Formula  Symmetry  Case  Method  Result
tetragonal LaCdIn$_2$Al$_4$  P4/mmm, no. 123  +3% [110] uniaxial strain  SevenNet-0 (machine-learned potential)  energy relative to the unstrained cell -1.409 meV/atom; uniaxial stress, positive in tension -0.516 GPa
Sr4In3AuN4  I4mm, no. 107  biaxially strained by -1.5% in the (001) plane  r2SCAN  density of states within about 0.4 eV of the Fermi level 0.316 states/eV per atom; energy relative to the unstrained cell 4.046 meV/atom; mean in-plane stress, positive in tension -2.093 GPa